Computed values

| formula | symmetry | case | theory | remark | result |
|---|---|---|---|---|---|
| quartz (silica) | P3₂21 | defect pair of a Ga atom occupying a Si lattice site and a Ge atom occupying a Si lattice site, charge +1, spin 1, about C1 symmetry, nucleus: O with 1 Ge at 1.83 Å and 1 Ga at 1.95 Å, with the most spin | PBEsol on HSE06 geometries | not a gapped ground state in this method | ¹⁷O isotropic hyperfine coupling constant -8.14 MHz; ¹⁷O anisotropic HFCC A_aniso (A∥ = A_iso + 2A_aniso) -39.3 MHz; e²qQ/h for ¹⁷O -5.32 MHz; atomic spin population (Voronoi partitioning) 0.578 electrons |
| amorphous indium gallium zinc oxide with an atomic ratio of In:Ga:Zn = 3:1:1 | - | In atom (bonded to 5 O and 1 H; to 5 O without the defect; 1.87 Å from the defect) at interstitial H (charge -1; as H on metal; nearest metals Zn at 1.6 Å, In at 1.9 Å, In at 2.3 Å, Zn at 3.0 Å and Zn at 3.5 Å) | HSE06 on r2SCAN geometries | such values missed their lab check, which had only other elements; a learned potential made the glass; usually not the lowest form at this charge | ¹¹⁵In C_Q -121 MHz |
| gallium zinc oxide (amorphous, 1 Ga per 1 Zn) | - | O atom (neighbours Zn at 1.89 Å (which has 3 O), Zn at 1.91 Å (3 O), Zn at 1.95 Å (4 O), Zn at 2.13 Å (4 O); 2.73 Å from the defect) at an O vacancy (charge +2; the missing O was bonded to 1 Ga and 2 Zn; nearest metals Ga at 2.3 Å, Zn at 2.4 Å, Zn at 2.9 Å, Ga at 2.9 Å and Ga at 3.1 Å) | r2SCAN meta-GGA | such values missed their lab check; a learned potential made the glass; the sign means little, as η is near 1 | C_Q (e²qQ/h) of ¹⁷O 2.39 MHz; quadrupole asymmetry parameter η 0.94 |
| cubic trinickel aluminide | Pm3̄m | Br diffusing interstitially, via kick-out of Ni by Br, p(HBr) = p(H₂) = 1 bar, assuming the dilute limit and no compound formation | RPBE + harmonic transition-state theory on rescaled r2SCAN geometries and vibrations | not checked against measurements; run without spin, though r2SCAN would give the crystal moments; the small cell strains the interstitial, raising its energy; the small cell strains the saddle, raising its energy | log₁₀ of the permeability Φ (atoms m⁻¹ s⁻¹) at 100 °C -73.2; log₁₀ of the permeability Φ (atoms m⁻¹ s⁻¹) at 400 °C -33.1; log₁₀ of the permeability Φ (atoms m⁻¹ s⁻¹) at 800 °C -14.4 |
| bare MgO(100) surface | - | C atom (in C5HF6O2; bonded to O and 2 C; one of 2 alike) of reacted hexafluoroacetylacetone (enol) (split into C5HF6O2 (on Mg) and H (on O)), at a coverage of 0.71/nm² | HSE06 ΔSCF on r2SCAN+rVV10 geometries | not checked against measurements; other products may be lower; less sure, as electrons probably drifted into a level that the hole pulls down | core-level C 1s binding-energy shift (relative to C bonded to O and 2 C in gaseous Hhfac, a mean over 2 such atoms) -2.11 eV |
| rutile (titanium dioxide) | - | Hg atom occupying a Ti lattice site, spin state with total moment 0 μB for defect charge 0 and 1 μB for defect charge -1, metastable form of the defect at charge -1 | DD-r2SCAN | one charge is never the lowest (negative U); the carrier changes its orbital on the way; depends on the cell's size; from an extrapolated curve; such barriers missed their lab check, and real ones can be far lower | classical barrier to electron trapping by the defect in charge state 0, from configuration-coordinate curves 0.05 eV; activation barrier for capture of an electron at charge 0, Marcus model 0.07 eV |
| hydroxyl-covered monoclinic ZrO₂(1̄11) with a bridging OH density of 4.5 × 10¹⁴ cm⁻² | - | surface Zr atom (bonded to 6 O, and to Cl of the adsorbate; 1.6 Å below the adsorbate-free surface's top heavy atom) beside the adsorbed product of the step O-H* + TaCl5 → O-TaCl4* + HCl, at a coverage of 0.75/nm² | r2SCAN ΔSCF on r2SCAN+rVV10 geometries | its lab check passed, but had no case like this; its calibration, in a metal, may not carry over; the product may have lower forms; less sure for a transition metal in a compound | Zr 3d5/2 core-level binding energy (CLBE, from the surface's pre-adsorption vacuum level, aligned to one measured peak) 185.90 eV |
| reaction Ti(CH3)2Cp2* → Ti(CH3)Cp2* + CH3* on Si-terminated C54-TiSi2(111) precovered with 3.9 N(CH3)2 per nm² | - | lateral cell area: 1.82 nm² | RPBE//rev-vdW-DF2 | the search may have missed a lower arrangement of the layer | E_a,app (from the gas-phase reactant) 1.77 eV; E_TS(covered) − E_TS(clean), both relative to the gas phase 1.27 eV |
| 4H-silicon carbide | - | defect pair of an As atom occupying a Si lattice site and a native C interstitial, most stable geometry for each charge state | DD-r2SCAN | not checked against measurements | trap level E_t − E_v (−/0) 2.32 eV; pressure derivative of the (0/-1) level position above the valence-band maximum 4 meV/GPa; pressure coefficient of the energy separation from the (0/-1) level up to the CBM -1 meV/GPa |
| aqueous Zr(OH)₃-OZr(OH)₃ + F⁻ reaction (Zr–O cleavage, ZrO₂ cluster model) | - | no further explicit waters, etchant at 1 mol/L, a path on which the metal first binds the new group | ωB97M-V/SMD//B3LYP-D4 | this method missed its lab check; the change with temperature is unreliable; the metal has fewer neighbors than in many solids, so may react far more easily than its film; the metal may hold too few waters; with so few waters the barrier may be far off; ωB97M-V's barriers on metals are below measured ones; forms with a further bridge, which can be much lower, were left out | ΔG‡ at 80 °C (maximum rise in G from the reactants or any prior minimum) 98.3 kJ mol⁻¹; log10 of the Eyring rate constant per bond (s⁻¹) at 80 °C and 1 M etchant -1.7 |
| MgF2(110) | - | ligand transfer F* + Ga(NMe2)3 → NMe2* + GaF(NMe2)2, which hands NMe2 to a top Mg atom (originally bonded to 5 F), 1.58 nm² cell | r2SCAN+rVV10 | - | ZPE correction to E_a (from the adsorbed state) -0.02 eV; ΔZPE of the transition state relative to the separated reactants -0.03 eV; ZPVE correction to the adsorption energy before reaction -0.01 eV; ΔZPE of reaction (separated reactants → separated products) -0.03 eV |
| m-hafnium oxide | - | defect pair of a Ti atom occupying a Hf lattice site and a N interstitial defect, charge 0, spin 1/2, about C1 symmetry, nucleus: N with 1 O at 1.32 Å, 1 Ti at 2.04 Å and 2 Hf at 2.24 to 2.45 Å, part of the defect and with the most spin | HSE06 hybrid DFT | this charge is never the stable one | integrated p spin density inside the atomic PAW sphere 0.374 electrons |
| clean Ge(001)-(2×1) surface | - | band of the rock of AsH2 bonded to Ge (one mode per cell) at the reacting site after the step AsH3(g) → AsH2* + H* (at the two atoms of one dimer (bare Ge and bare Ge)), A_cell = 2.6 nm² | DFT (PBEsol) | the product may have lower forms | band position (harmonic approximation) 586 cm⁻¹ |
| beta-silicon nitride | - | defect pair of a Mg atom occupying a Si lattice site and Si on the N site, 3-fold Si-coordinated N site, mean distance 1.73 Å, total magnetic moment 1 μB for q = +2 and 0 μB for q = +1, metastable configuration for q = +2 | HSE06 hybrid DFT | such barriers missed their lab check, and real ones can be far lower | activation barrier for capture of an electron at charge +2, Marcus model 2.08 eV; height of the crossing point above the initial-state minimum in the configuration coordinate diagram, hole capture at q = +1 0.04 eV; Marcus-theory energy barrier to hole capture, initial charge +1 0.02 eV |
| amorphous indium gallium zinc oxide with an atomic ratio of In:Ga:Zn = 1:1:4 | - | In atom (neighbours O at 2.06, 2.11, 2.13, 2.25, 2.29 and 2.62 Å; nearest metal Ga at 2.92 Å; 5.06 Å from the defect) at an O vacancy holding one H (charge 0; as H on metal; the missing O was bonded to 2 Ga and 2 Zn; nearest metals Ga at 1.8 Å, Zn at 1.8 Å, Zn at 2.5 Å, Ga at 2.6 Å and Zn at 3.3 Å) | LAK on r2SCAN geometries | a learned potential made the glass; it may ionize in a larger cell; this form is never the stable one in HSE06 | integrated s spin density within the atom's PAW sphere 0.003 electrons; p component of the local spin magnetization in the PAW sphere 0.001 electrons; l = 2 spin population in the atom's PAW augmentation sphere 0.000 electrons |
| indium gallium oxide (amorphous, 1 In per 2 Ga) | - | O atom (bonded to 1 In and 2 Ga; 3.75 Å from the defect) at interstitial H (charge -1; as H on metal; nearest metals Ga at 1.7 Å, Ga at 1.9 Å, In at 3.3 Å, Ga at 3.4 Å and Ga at 3.4 Å) | HSE06 on r2SCAN geometries | such values missed their lab check; a learned potential made the glass; usually not the lowest form at this charge | C_Q (e²qQ/h) of ¹⁷O 4.77 MHz |
| pre-reaction complex of the gas-phase protolysis Ni(CH₃O)Cl + CH₃OH → Ni(CH₃O)₂ + HCl | - | spin triplet | PBE0-D3(BJ)//ωB97X-D3(BJ) | not checked against measurements | enthalpy change from the free reactants at 298 K -70.4 kJ mol⁻¹ |
| TiN(111) covered by 2/3 ML O + 1/3 ML OH, both on the N sites that continue the bulk lattice | - | C atom (in C12H35HfN4; bonded to 3 H and C; one of 4 alike) of reacted Hf(NEtMe)4 (turned into C12H35HfN4 (with H3 from the slab, on O)), at a coverage of 0.62/nm² | r2SCAN ΔSCF on r2SCAN+rVV10 geometries | not checked against measurements; an idealized termination; other products may be lower | initial-state part of the C 1s shift (relative to C bonded to 3 H and C in gaseous Hf(NEtMe)4, after adding the adsorbate-free surface's work function) 1.17 eV |
| surface decomposition of SiCl₃CH₃* to SiCl₂CH₃* + Cl* on the Si termination of Mo₅Si₃(110) | - | - | RPBE//rev-vdW-DF2 | the reactant is unbound in this method, so this means little | activation energy from the adsorbed reactant 0.93 eV |
| the reaction SiH4* → SiH3* + H* on Si-terminated TaSi2(10-12) precovered with 7.9 CH3O per nm² | - | 1.53 nm² cell | harmonic transition-state theory on r2SCAN+rVV10//rev-vdW-DF2 | the same calculation in rev-vdW-DF2 missed its lab check on clean surfaces' barriers; the surface itself rearranges; the layer rearranges into a lower form than its reference; an adsorbed state may be short-lived; it may split as it lands; the layer has a lower arrangement that the search missed; counts from the reactant's rearranged layer; the top may be too high, as its layer is in a higher form than the reactant's; the search may have missed a lower arrangement of the layer; may include a further rebuilding of the surface | base-10 logarithm of the forward reaction rate constant in s⁻¹ at 200 °C 9.5; base-10 logarithm of the forward reaction rate constant in s⁻¹ at 300 °C 9.6; base-10 logarithm of the forward reaction rate constant in s⁻¹ at 400 °C 9.7 |
| restructured, hydroxylated tetragonal-phase SrTiO₃(001) slab, SrO-terminated, with OH bridging pairs of Sr and lattice OH, 6.6 OH per square nanometre swapped for Cl | - | A = 1.21 nm² per surface cell | r2SCAN+rVV10 | a rebuilt layer, which a real surface needn't reach | E_vac(modified) − E_vac(unmodified), each relative to the potential deep in the slab 2.55 eV |
| CCO* on O-precovered Mo(321), 18.9 O nm⁻² | - | lateral cell area: 1.11 nm² | RPBE//rev-vdW-DF2 | the same calculation in rev-vdW-DF2 missed its lab check on clean surfaces; the surface itself rearranges; the layer rearranges into a lower form than its reference; an adsorbed state may be short-lived; may include a further rebuilding of the surface | formation energy taking CH₄(g), H₂O(g) and H₂(g) as reference states 6.06 eV; ΔΔE_ads vs. clean surface (positive = weaker binding) 3.60 eV |
| an N vacancy near the interface of SiO2 on Si3N4 (model 2) | - | 0.0 Å into the amorphous Si3N4 from interface 1 | HISS | one site in one model; the same calculation in HSE06 missed its lab check | Fermi level above the amorphous Si₃N₄ VBM at which charge states 0 and -1 have equal formation energy 3.41 eV |
| reaction of [Ru(C₃H₄N₂)(H₂O)₅]²⁺ with C₃H₄N₂ in water to give [Ru(C₃H₄N₂)₂(H₂O)₄]²⁺ and H₂O | - | ligand, in any protonation state: imidazole | ωB97M-V/C-PCM//B3LYP-D4 with no outer waters | the same calculation in ωB97M-V/SMD missed its lab check | log10 of the complex formation constant at 25 °C 10.4 |
| S/CoSi₂(111) (Si-Co-Si trilayer termination) at 12.8 S nm⁻², from the clean surface | - | removal of one surface atom as Co(g), A = 1.10 nm² per surface cell | r2SCAN+rVV10 | not checked against measurements; a rebuilt layer, which a real surface needn't reach; an upper bound | ΔE_rem (minimum over sites found, any ligands supplied by the surface) 6.04 eV |
| alpha-Al2O3 | R-3c | Au on Al's site, charge +1, spin 1/2, about C1 symmetry, nucleus: O with 3 Al at 1.84 to 2.00 Å and 1 Au at 2.16 Å, 2.16 Å from the atom with the most spin | DD-PBE0 on HSE06 geometries | the sign means little, as η is near 1 | e²qQ/h for ¹⁷O 3.07 MHz |
| cleavage of CoCl₂* into CoCl* and Cl* on CoSi(100) with Co/Si termination and 8.5 preadsorbed Cl per nm² | - | lateral cell area: 1.17 nm² | optB88-vdW//rev-vdW-DF2 | this method puts whole depositions too far uphill; the surface itself rearranges; the layer rearranges into a higher form than its reference, and a lower one may exist; an adsorbed state may be short-lived; the products may have a lower form, or attract | Δ_rE for separately adsorbed species 0.48 eV |
| vapor-phase conversion of Al(CH₃)₃ to Al(CH₃N(CH₃)NH)(CH₃)₂ by protonolysis with (CH₃)₂NNH₂ (byproduct CH₄) | - | - | ωB97X-D3(BJ) | - | entropy of activation at 298 K and 1 bar (singlet pathway, from separated reactants) -181.1 J/(mol K); ZPE contribution to ΔH‡ relative to the separated reactants on the singlet surface -4.1 kJ mol⁻¹ |
| reaction Ru(tmm)(CO)* → Ru(CO)* + tmm* on Al/Ru-terminated RuAl(110) | - | tmm: trimethylenemethane | harmonic transition-state theory on rev-vdW-DF2 | this method missed its lab check on barriers; no saddle, and the path may rise further | base-10 logarithm of the forward reaction rate constant in s⁻¹ at 200 °C 5.1; base-10 logarithm of the forward reaction rate constant in s⁻¹ at 300 °C 6.5; base-10 logarithm of the forward reaction rate constant in s⁻¹ at 400 °C 7.4; log10 of the reverse rate constant in s⁻¹ at 300 °C, per site at unit coverages 12.9 |
| O at an interstitial site in amorphous In-Ga-Zn oxide (In:Ga:Zn = 1:2:1 at. ratio) | - | at a site where it rests at charge 0 as a peroxide ion, with O bonded to In at 2.11 Å, In at 2.21 Å, and O bonded to Zn at 2.03 Å, Zn at 2.21 Å, In at 2.25 Å | HSE06 hybrid DFT | a learned potential made the glass; not checked against measurements, and a related check on crystals missed; a single hole may be bound too weakly; one site in one model | trap depth E_c − E_t (−/0) 0.12 eV; trap depth E_c − E_t (2−/−) 1.43 eV; trap level E_t − E_v (−/0) 2.65 eV; trap level E_t − E_v (2−/−) 1.34 eV |
| amorphous indium gallium zinc oxide with an atomic ratio of In:Ga:Zn = 2:3:1 | - | O atom (bonded to 1 In and 2 Ga; 3.99 Å from the defect) at an O vacancy holding two H (charge +2; as one H on metal and a hydroxyl; the missing O was bonded to 1 In and 2 Ga; nearest metals Ga at 1.9 Å, In at 1.9 Å, Ga at 3.1 Å, Ga at 3.2 Å and Ga at 3.6 Å) | LAK on r2SCAN geometries | such values missed their lab check; a learned potential made the glass; includes a lasting rearrangement of the glass | C_Q (e²qQ/h) of ¹⁷O 4.71 MHz |
| (0001)-oriented wurtzite-phase ZnO, surface-hydroxylated to 5.6 bridging OH groups/nm² | - | C atom (in C10H14InO4; bonded to 3 H and C; one of 4 alike) of the adsorbed product of the step O-H* + In(acac)3 → O-In(acac)2* + Hacac, at a coverage of 0.92/nm² | r2SCAN on r2SCAN+rVV10 geometries | the slab has an unscreened polarization field; the product may have lower forms | atoms-in-molecules (AIM) charge on C in the ground state 0.01 e; Bader charge on C in the core-hole state, including the charge of the hole -1.08 e; Bader electron gain ΔN of the adsorbate in response to core ionization (overestimates the transferred charge) 0.12; CLS_max − CLS_min for C 1s over like atoms (initial state) 0.13 eV |